Simulation summary

At the linear response in r²SCAN level, YPdIn (space group P-62m) shows an electron-phonon coupling constant λ of 0.75.
At the linear response in PBEsol level, SnInIr (space group F-43m, No. 216) shows an electron-phonon coupling constant λ of 0.56.
According to linear response in PBEsol, ScBeSi (space group P4/nmm) has an electron-phonon coupling constant λ of 0.41.
At the linear response in PBEsol level, shandite-type Pb2Rh3Se2 shows an electron-phonon coupling constant λ of 0.46.
According to linear response in PBEsol, Ru2SrGe2 (space group I4/mmm, No. 139) has an electron-phonon coupling constant λ of 0.20.
At the linear response in PBEsol level, Tl2LuLi (space group P4/mmm, No. 123) shows an electron-phonon coupling constant λ of 0.42.
At the linear response in PBEsol level, ReB3 (space group P-6m2) shows an electron-phonon coupling constant λ of 0.26.
At the linear response in PBEsol level, ScHf3C4 (space group Pm-3m) shows an electron-phonon coupling constant λ of 0.21.
According to linear response in PBEsol, BaIr2As2 (space group I4/mmm) has an electron-phonon coupling constant λ of 0.64.
According to linear response in PBEsol, Au2Ag (space group I4/mmm, No. 139) has an electron-phonon coupling constant λ of 0.16.
At the linear response in r²SCAN level, CuCaH3 (space group Pm-3m, No. 221) shows an electron-phonon coupling constant λ of 0.24.
According to linear response in PBEsol, CuNb2Ti2Ge (space group F222, No. 22) has an electron-phonon coupling constant λ of 0.56.
According to linear response in PBEsol, tetragonal GeP has an electron-phonon coupling constant λ of 0.33.
At the linear response in PBEsol level, PtTi6Te (space group Pm-3, No. 200) shows an electron-phonon coupling constant λ of 0.35.
At the linear response in PBEsol level, InAuZr2 (space group I4/mmm, No. 139) shows an electron-phonon coupling constant λ of 0.58.
At the linear response in PBEsol level, Be2ScP2 (space group P-3m1, No. 164) shows an electron-phonon coupling constant λ of 0.29.
According to linear response in PBEsol, ThIr2Ge2 (space group P4/nmm) has an electron-phonon coupling constant λ of 0.68.
At the linear response in PBEsol level, PbCd2Zr (space group P4/mmm, No. 123) shows an electron-phonon coupling constant λ of 0.39.
According to linear response in PBEsol, SnCd3Rh4 (space group Im-3m, No. 229) has an electron-phonon coupling constant λ of 0.10.
At the linear response in r²SCAN level, ZrScS2 (space group P63/mmc, No. 194) shows an electron-phonon coupling constant λ of 0.32.
According to linear response in PBEsol, LuTe3 (space group Cmcm) has an electron-phonon coupling constant λ of 0.35.
According to linear response in r²SCAN, IrTiSi (space group Pnma, No. 62) has an electron-phonon coupling constant λ of 0.87.
According to linear response in PBEsol, Sn3LiSe4 (space group Pm-3m, No. 221) has an electron-phonon coupling constant λ of 0.79.
According to linear response in PBEsol, InSc3O (space group Pm-3m, No. 221) has an electron-phonon coupling constant λ of 0.28.